Simulation summary

Calculations on a Ta atom occupying a Si lattice site (Ta_{Si}) in silicon carbodiimide nitride (Si2CN4) in Aea2, No. 41 with HSE06 (remark: spin-orbit coupling matters here, and is left out; less sure for a partly filled d or f shell; the host's gap may be too narrow; this method missed its lab check) yield a trap level Et − Ev (0/+) of 3.22 eV and a trap depth Ec − Et (0/+) of 2.56 eV.